Relaxed structures from a DFT study of Ag on Ge's site at the Lomer edge dislocation in Ge (Fd-3m)

They can include metastable forms and reference structures, such as a clean host or a free molecule. Learned potentials proposed many of the starting structures, and made any amorphous part.

The defect in the dipole's cell (AgGe559, net moment 1 μB), relaxed in r2SCAN:
560
Lattice="19.962 -20.1924 -2.0262 19.9653 20.1924 1.9898 0 0 16.0607" pbc="T T T"
Ge 20.047 -18.035 -0.017
Ge 18.168 -16.551 -0.018
Ge 22.152 -16.59 -0.021
Ge 20.493 -12.267 -0.019
Ge 24.502 -12.266 -0.024
Ge 16.592 -12.206 -0.015
Ge 12.657 -12.093 -0.014
Ge 14.661 -10.767 -0.015
Ge 18.565 -10.785 -0.018
Ge 22.502 -10.814 -0.023
Ge 26.57 -10.841 -0.025
Ge 8.646 -6.778 -0.008
Ge 12.64 -6.778 -0.012
Ge 16.523 -6.605 -0.016
Ge 20.407 -6.468 -0.021
Ge 24.443 -6.43 -0.024
Ge 28.575 -6.299 -0.027
Ge 32.672 -6.318 -0.029
Ge 10.643 -5.48 -0.01
Ge 6.781 -5.27 -0.007
Ge 14.507 -5.269 -0.013
Ge 18.358 -5.049 -0.019
Ge 22.353 -5.005 -0.022
Ge 34.825 -4.958 -0.031
Ge 26.42 -4.938 -0.025
Ge 30.639 -4.781 -0.027
Ge 9.397 -1.316 -0.01
Ge 11.889 -1.316 -0.01
Ge 5.637 -0.824 -0.003
Ge 15.644 -0.821 -0.016
Ge 1.609 -0.748 -0.001
Ge 19.674 -0.732 -0.019
Ge 27.906 -0.687 -0.027
Ge 37.501 -0.694 -0.035
Ge 23.705 -0.559 -0.016
Ge 33.398 -0.559 -0.031
Ge 28.821 2.554 1.947
Ge 26.773 3.807 1.943
Ge 19.684 -19.444 1.99
Ge 22.335 -15.155 1.987
Ge 18.356 -15.132 1.99
Ge 20.394 -13.696 1.987
Ge 24.424 -13.735 1.984
Ge 16.521 -13.578 1.993
Ge 10.64 -9.438 1.995
Ge 14.664 -9.426 1.992
Ge 18.568 -9.388 1.989
Ge 22.507 -9.358 1.983
Ge 26.575 -9.335 1.981
Ge 30.612 -9.334 1.98
Ge 8.629 -8.11 1.999
Ge 12.655 -8.111 1.995
Ge 16.59 -7.978 1.991
Ge 20.498 -7.904 1.984
Ge 24.507 -7.906 1.98
Ge 28.591 -7.821 1.98
Ge 10.644 -4.178 1.997
Ge 6.869 -3.908 2.001
Ge 14.418 -3.909 1.995
Ge 18.174 -3.63 1.986
Ge 22.182 -3.54 1.962
Ge 26.326 -3.468 1.98
Ge 34.963 -3.496 1.977
Ge 30.662 -3.28 2.009
Ge 8.871 -2.603 1.998
Ge 12.417 -2.603 1.998
Ge 5.193 -2.222 2.004
Ge 16.094 -2.217 1.992
Ge 20.051 -2.136 1.988
Ge 37.156 -2.112 1.973
Ge 24.13 -2.044 1.967
Ge 28.36 -2.01 1.976
Ge 32.995 -1.978 1.979
Ge 8.272 1.97 2.002
Ge 13.005 1.97 1.995
Ge 4.105 2.112 2.006
Ge 17.167 2.118 1.993
Ge 21.174 2.192 1.997
Ge 25.009 2.17 1.957
Ge 36.058 2.22 1.974
Ge 32.379 2.607 1.98
Ge 10.637 3.241 1.998
Ge 6.301 3.496 2.001
Ge 14.972 3.498 1.995
Ge 19.072 3.617 1.996
Ge 23.049 3.684 2.018
Ge 34.383 3.908 1.98
Ge 30.578 4.153 1.971
Ge 8.62 7.831 2
Ge 12.668 7.828 1.997
Ge 16.747 7.922 1.994
Ge 20.751 7.927 1.989
Ge 24.661 7.973 1.98
Ge 28.586 8.088 1.978
Ge 10.645 9.337 1.998
Ge 14.681 9.344 1.996
Ge 18.745 9.376 1.992
Ge 22.689 9.395 1.986
Ge 26.587 9.418 1.983
Ge 30.603 9.415 1.978
Ge 24.736 13.579 1.984
Ge 16.832 13.74 1.994
Ge 20.862 13.698 1.99
Ge 22.9 15.132 1.988
Ge 18.923 15.158 1.991
Ge 20.048 -18.035 3.998
Ge 22.152 -16.59 3.994
Ge 18.17 -16.549 3.997
Ge 20.493 -12.266 3.995
Ge 24.502 -12.266 3.991
Ge 16.592 -12.206 4
Ge 12.656 -12.095 3.999
Ge 14.66 -10.769 3.998
Ge 18.565 -10.785 3.996
Ge 22.502 -10.813 3.991
Ge 26.57 -10.841 3.989
Ge 8.646 -6.779 4.007
Ge 12.638 -6.782 4.004
Ge 16.522 -6.607 3.998
Ge 20.409 -6.463 3.981
Ge 24.438 -6.437 3.987
Ge 28.571 -6.304 3.989
Ge 32.679 -6.328 3.998
Ge 10.643 -5.48 4.005
Ge 6.782 -5.27 4.008
Ge 14.506 -5.271 4.003
Ge 18.358 -5.048 3.995
Ge 22.358 -4.998 3.979
Ge 34.823 -4.957 3.985
Ge 26.412 -4.945 3.985
Ge 30.644 -4.804 4
Ge 9.396 -1.315 4.006
Ge 11.888 -1.315 4.005
Ge 5.636 -0.824 4.012
Ge 15.646 -0.821 4
Ge 1.606 -0.747 4.014
Ge 19.685 -0.734 3.998
Ge 23.74 -0.681 4.003
Ge 37.495 -0.692 3.981
Ge 27.847 -0.571 3.961
Ge 33.391 -0.554 3.984
Ge 7.864 0.553 4.009
Ge 13.418 0.555 4.002
Ge 3.761 0.693 4.013
Ge 17.522 0.698 3.998
Ge 21.572 0.759 3.988
Ge 25.611 0.845 3.981
Ge 35.618 0.822 3.982
Ge 29.362 1.309 3.98
Ge 31.855 1.313 3.984
Ge 10.64 4.777 4.006
Ge 6.434 4.96 4.009
Ge 14.846 4.959 4.004
Ge 18.902 5.046 4.003
Ge 22.862 5.09 4.016
Ge 26.726 5.216 3.958
Ge 34.475 5.27 3.986
Ge 30.602 5.462 3.977
Ge 8.59 6.311 4.007
Ge 12.69 6.309 4.005
Ge 16.815 6.459 4.004
Ge 20.833 6.516 4.008
Ge 24.734 6.596 3.985
Ge 28.591 6.741 3.974
Ge 32.599 6.765 3.98
Ge 14.687 10.845 4.004
Ge 18.75 10.826 4.001
Ge 22.692 10.791 3.993
Ge 26.589 10.76 3.989
Ge 24.665 12.208 3.992
Ge 16.752 12.275 4.002
Ge 20.764 12.271 3.998
Ge 12.679 12.36 4.006
Ge 23.086 16.55 3.996
Ge 19.107 16.592 4
Ge 21.209 18.036 3.996
Ge 19.684 -19.444 6.005
Ge 22.335 -15.154 6.002
Ge 18.358 -15.13 6.005
Ge 20.395 -13.694 6.003
Ge 24.424 -13.734 5.999
Ge 16.522 -13.576 6.008
Ge 10.634 -9.448 6.013
Ge 14.662 -9.429 6.007
Ge 18.569 -9.384 6
Ge 22.504 -9.358 5.998
Ge 26.573 -9.337 5.997
Ge 30.611 -9.334 5.996
Ge 8.63 -8.111 6.015
Ge 12.651 -8.117 6.011
Ge 16.588 -7.978 6.006
Ge 20.5 -7.899 5.994
Ge 24.505 -7.908 5.997
Ge 28.587 -7.823 5.996
Ge 10.643 -4.178 6.013
Ge 6.869 -3.908 6.015
Ge 14.418 -3.909 6.01
Ge 18.172 -3.633 6.003
Ge 22.16 -3.589 6
Ge 26.28 -3.49 5.997
Ge 34.952 -3.494 5.992
Ge 30.618 -3.247 5.992
Ge 8.87 -2.603 6.013
Ge 12.415 -2.604 6.012
Ge 5.192 -2.222 6.019
Ge 16.094 -2.22 6.007
Ge 20.051 -2.147 6.003
Ge 24.078 -2.108 6.005
Ge 37.149 -2.11 5.988
Ge 28.248 -1.965 5.988
Ge 32.98 -1.97 5.991
Ge 8.273 1.97 6.017
Ge 13.01 1.97 6.01
Ge 4.105 2.112 6.021
Ge 17.18 2.114 6.006
Ge 21.201 2.159 6
Ge 25.147 2.22 6.005
Ge 36.062 2.221 5.99
Ge 28.834 2.594 5.989
Ge 32.382 2.601 5.993
Ge 10.64 3.24 6.013
Ge 6.301 3.496 6.016
Ge 14.98 3.495 6.01
Ge 19.094 3.604 6.005
Ge 23.076 3.648 6.003
Ge 26.829 3.897 5.994
Ge 34.384 3.907 5.992
Ge 30.605 4.171 5.992
Ge 8.619 7.831 6.015
Ge 12.668 7.828 6.013
Ge 16.747 7.923 6.011
Ge 20.748 7.935 6.011
Ge 24.666 7.973 5.995
Ge 28.584 8.081 5.987
Ge 10.645 9.337 6.014
Ge 14.681 9.344 6.013
Ge 18.742 9.382 6.013
Ge 22.691 9.394 6
Ge 26.59 9.419 5.997
Ge 30.601 9.411 5.988
Ge 24.736 13.579 6
Ge 16.831 13.742 6.01
Ge 20.862 13.699 6.006
Ge 22.9 15.132 6.003
Ge 18.923 15.158 6.007
Ge 20.049 -18.035 8.013
Ge 22.153 -16.59 8.009
Ge 18.17 -16.549 8.012
Ge 20.493 -12.265 8.011
Ge 24.501 -12.265 8.007
Ge 16.596 -12.2 8.014
Ge 12.657 -12.095 8.022
Ge 14.661 -10.767 8.018
Ge 18.57 -10.776 8.012
Ge 22.501 -10.811 8.008
Ge 26.569 -10.842 8.005
Ge 8.645 -6.78 8.023
Ge 12.637 -6.782 8.017
Ge 16.52 -6.607 8.015
Ge 20.398 -6.481 8.009
Ge 24.433 -6.444 8.006
Ge 28.564 -6.305 8.004
Ge 32.664 -6.312 8.002
Ge 10.642 -5.48 8.02
Ge 6.781 -5.271 8.023
Ge 14.504 -5.272 8.017
Ge 18.356 -5.052 8.012
Ge 22.341 -5.027 8.009
Ge 26.407 -4.951 8.006
Ge 34.818 -4.955 8
Ge 30.616 -4.775 8.003
Ge 9.396 -1.314 8.021
Ge 11.889 -1.315 8.02
Ge 5.636 -0.824 8.027
Ge 15.649 -0.822 8.014
Ge 1.606 -0.747 8.029
Ge 19.687 -0.742 8.012
Ge 23.734 -0.686 8.008
Ge 37.494 -0.692 7.996
Ge 27.839 -0.559 8.005
Ge 33.389 -0.554 7.999
Ge 7.863 0.553 8.024
Ge 13.42 0.554 8.017
Ge 3.76 0.693 8.028
Ge 17.527 0.695 8.013
Ge 21.572 0.754 8.01
Ge 25.613 0.824 8.008
Ge 35.617 0.824 7.997
Ge 29.364 1.313 8.002
Ge 31.857 1.315 8.002
Ge 10.642 4.776 8.021
Ge 6.434 4.96 8.024
Ge 14.85 4.957 8.017
Ge 18.913 5.035 8.012
Ge 22.886 5.064 8.008
Ge 26.744 5.262 8.004
Ge 34.476 5.269 8
Ge 30.611 5.47 8.002
Ge 8.591 6.311 8.022
Ge 12.692 6.308 8.019
Ge 16.823 6.452 8.016
Ge 20.85 6.499 8.012
Ge 24.734 6.605 8.007
Ge 28.611 6.766 8.006
Ge 32.607 6.771 8
Ge 14.688 10.843 8.023
Ge 18.747 10.833 8.016
Ge 22.695 10.788 8.009
Ge 26.592 10.759 8.006
Ge 24.666 12.207 8.007
Ge 16.749 12.279 8.017
Ge 20.766 12.27 8.012
Ge 12.681 12.355 8.026
Ge 23.084 16.55 8.011
Ge 19.102 16.593 8.015
Ge 21.207 18.037 8.011
Ge 19.685 -19.444 10.02
Ge 22.335 -15.154 10.018
Ge 18.356 -15.131 10.021
Ge 20.395 -13.694 10.019
Ge 24.424 -13.734 10.014
Ge 16.523 -13.574 10.021
Ge 10.64 -9.437 10.032
Ge 14.665 -9.425 10.025
Ge 18.57 -9.384 10.026
Ge 22.505 -9.358 10.017
Ge 26.574 -9.337 10.013
Ge 30.611 -9.335 10.009
Ge 8.629 -8.11 10.031
Ge 12.655 -8.11 10.027
Ge 16.59 -7.976 10.024
Ge 20.5 -7.899 10.026
Ge 24.506 -7.908 10.017
Ge 28.587 -7.823 10.012
Ge 10.643 -4.178 10.028
Ge 6.869 -3.909 10.03
Ge 14.418 -3.909 10.024
Ge 18.173 -3.633 10.019
Ge 22.161 -3.588 10.016
Ge 26.28 -3.489 10.013
Ge 34.952 -3.493 10.008
Ge 30.618 -3.247 10.013
Ge 8.87 -2.603 10.028
Ge 12.416 -2.604 10.027
Ge 5.192 -2.222 10.034
Ge 16.094 -2.22 10.021
Ge 20.051 -2.147 10.021
Ge 24.079 -2.106 10.014
Ge 37.15 -2.111 10.003
Ge 28.248 -1.964 10.023
Ge 32.98 -1.97 10.008
Ge 8.273 1.97 10.032
Ge 13.01 1.97 10.024
Ge 4.105 2.112 10.036
Ge 17.18 2.114 10.02
Ge 21.202 2.16 10.017
Ge 25.149 2.222 10.007
Ge 36.063 2.222 10.005
Ge 28.835 2.594 10.014
Ge 32.383 2.6 10.013
Ge 10.64 3.24 10.028
Ge 6.302 3.496 10.031
Ge 14.98 3.495 10.025
Ge 19.095 3.604 10.022
Ge 23.078 3.648 10.016
Ge 26.831 3.898 10.017
Ge 34.384 3.907 10.008
Ge 30.606 4.171 10.012
Ge 8.618 7.83 10.03
Ge 12.668 7.827 10.026
Ge 16.75 7.919 10.021
Ge 20.749 7.934 10.011
Ge 24.667 7.973 10.018
Ge 28.585 8.082 10.024
Ge 10.644 9.336 10.028
Ge 14.685 9.337 10.024
Ge 18.743 9.38 10.017
Ge 22.692 9.393 10.018
Ge 26.591 9.419 10.016
Ge 30.602 9.412 10.018
Ge 24.735 13.578 10.015
Ge 16.827 13.743 10.025
Ge 20.861 13.698 10.02
Ge 22.899 15.132 10.018
Ge 18.92 15.158 10.021
Ge 20.048 -18.035 12.028
Ge 18.168 -16.55 12.028
Ge 22.152 -16.59 12.024
Ge 20.493 -12.266 12.027
Ge 24.502 -12.266 12.022
Ge 16.592 -12.206 12.031
Ge 12.657 -12.093 12.035
Ge 14.661 -10.767 12.032
Ge 18.565 -10.785 12.03
Ge 22.502 -10.813 12.025
Ge 26.57 -10.841 12.022
Ge 8.646 -6.778 12.039
Ge 12.641 -6.777 12.034
Ge 16.524 -6.604 12.032
Ge 20.412 -6.462 12.037
Ge 24.439 -6.436 12.026
Ge 28.571 -6.304 12.019
Ge 32.679 -6.329 12.005
Ge 10.643 -5.48 12.035
Ge 6.781 -5.27 12.038
Ge 14.508 -5.268 12.033
Ge 18.359 -5.047 12.029
Ge 22.36 -4.996 12.039
Ge 34.824 -4.959 12.013
Ge 26.412 -4.944 12.027
Ge 30.644 -4.804 12.005
Ge 9.397 -1.315 12.036
Ge 11.889 -1.315 12.034
Ge 5.636 -0.825 12.042
Ge 15.648 -0.821 12.028
Ge 1.607 -0.748 12.044
Ge 19.687 -0.733 12.026
Ge 23.743 -0.674 12.013
Ge 37.496 -0.692 12.011
Ge 27.846 -0.569 12.049
Ge 33.392 -0.553 12.015
Ge 7.863 0.553 12.039
Ge 13.418 0.555 12.032
Ge 3.761 0.693 12.043
Ge 17.523 0.698 12.029
Ge 21.573 0.762 12.032
Ge 35.618 0.823 12.012
Ge 25.613 0.855 12.038
Ge 29.365 1.309 12.023
Ge 31.857 1.314 12.022
Ge 10.64 4.777 12.035
Ge 6.434 4.96 12.039
Ge 14.846 4.959 12.031
Ge 18.903 5.045 12.023
Ge 22.864 5.09 12.001
Ge 26.73 5.219 12.05
Ge 34.478 5.273 12.013
Ge 30.603 5.461 12.027
Ge 8.59 6.311 12.037
Ge 12.69 6.308 12.034
Ge 16.816 6.457 12.029
Ge 20.835 6.515 12.015
Ge 24.737 6.596 12.028
Ge 28.595 6.744 12.036
Ge 32.601 6.766 12.02
Ge 14.689 10.84 12.028
Ge 18.751 10.825 12.029
Ge 22.692 10.79 12.025
Ge 26.59 10.76 12.024
Ge 24.665 12.207 12.022
Ge 16.752 12.274 12.03
Ge 20.764 12.271 12.026
Ge 12.682 12.354 12.028
Ge 23.084 16.549 12.026
Ge 19.103 16.592 12.03
Ge 21.207 18.036 12.026
Ge 19.687 -19.445 14.036
Ge 22.335 -15.156 14.033
Ge 18.356 -15.132 14.036
Ge 20.395 -13.696 14.034
Ge 24.424 -13.735 14.03
Ge 16.52 -13.579 14.038
Ge 10.64 -9.437 14.044
Ge 14.664 -9.425 14.039
Ge 18.568 -9.387 14.037
Ge 22.507 -9.358 14.032
Ge 26.575 -9.335 14.029
Ge 30.612 -9.334 14.025
Ge 8.629 -8.11 14.046
Ge 12.654 -8.11 14.041
Ge 16.59 -7.977 14.038
Ge 20.498 -7.903 14.035
Ge 24.508 -7.906 14.033
Ge 28.591 -7.821 14.028
Ge 10.645 -4.178 14.043
Ge 6.87 -3.908 14.046
Ge 14.421 -3.906 14.041
Ge 18.176 -3.629 14.036
Ge 26.328 -3.466 14.03
Ge 34.964 -3.497 14.022
Ge 30.663 -3.28 13.996
Ge 8.872 -2.603 14.043
Ge 12.417 -2.604 14.042
Ge 5.193 -2.222 14.05
Ge 16.096 -2.216 14.038
Ge 20.053 -2.135 14.037
Ge 37.156 -2.113 14.018
Ge 28.362 -2.01 14.033
Ge 32.996 -1.978 14.019
Ge 8.272 1.97 14.047
Ge 13.005 1.971 14.039
Ge 17.167 2.118 14.034
Ge 21.178 2.196 14.021
Ge 36.06 2.22 14.021
Ge 32.383 2.608 14.026
Ge 10.637 3.24 14.043
Ge 6.301 3.496 14.047
Ge 14.971 3.498 14.039
Ge 19.073 3.616 14.031
Ge 23.059 3.682 14
Ge 34.385 3.911 14.018
Ge 30.582 4.154 14.033
Ge 8.619 7.83 14.045
Ge 12.668 7.827 14.041
Ge 16.747 7.922 14.038
Ge 20.752 7.927 14.033
Ge 24.661 7.972 14.033
Ge 28.587 8.088 14.034
Ge 10.645 9.337 14.043
Ge 14.681 9.343 14.04
Ge 18.745 9.375 14.037
Ge 22.689 9.394 14.031
Ge 26.587 9.418 14.031
Ge 30.603 9.415 14.028
Ge 24.736 13.579 14.03
Ge 16.832 13.739 14.038
Ge 20.862 13.698 14.035
Ge 22.899 15.132 14.033
Ge 18.922 15.157 14.036
Ge 22.186 -3.537 14.055
Ge 24.133 -2.037 14.053
Ge 4.105 2.112 14.051
Ge 25.023 2.173 14.067
Ge 28.824 2.557 14.055
Ge 26.781 3.814 14.064
Ge 13.415 0.556 16.047
Ge 17.515 0.705 16.044
Ge 21.533 0.805 16.04
Ag 25.839 0.765 16.043
Ge 35.622 0.818 16.027
Ge 29.392 1.221 16.031
Ge 31.88 1.317 16.033
Ge 14.845 4.96 16.048
Ge 18.902 5.044 16.043
Ge 22.871 5.064 16.037
Ge 26.729 5.232 16.036
Ge 34.475 5.267 16.031
Ge 30.605 5.466 16.033
Ge 12.69 6.309 16.05
Ge 16.815 6.458 16.047
Ge 20.844 6.502 16.042
Ge 24.727 6.594 16.038
Ge 28.596 6.747 16.036
Ge 32.602 6.766 16.031
Ge 14.687 10.844 16.048
Ge 18.75 10.825 16.045
Ge 22.692 10.789 16.039
Ge 26.589 10.761 16.037
Ge 24.664 12.208 16.038
Ge 16.752 12.275 16.047
Ge 20.764 12.27 16.042
Ge 12.679 12.36 16.049
Ge 23.086 16.549 16.042
Ge 19.108 16.591 16.045
Ge 21.21 18.036 16.042
Ge 7.864 0.553 16.055
Ge 3.762 0.693 16.059
Ge 10.64 4.777 16.051
Ge 6.434 4.959 16.054
Ge 8.59 6.311 16.052
